{"compound": "CH4 adsorbate on the clean (111) surface of palladium", "system": "coverage 0.95 per nm², intact", "method": "r²SCAN+rVV10", "shortest H(adsorbate)-Pd(surface) bond length [Å]": 2.35, "largest change in C-H bond length on adsorption [Å]": 0.013}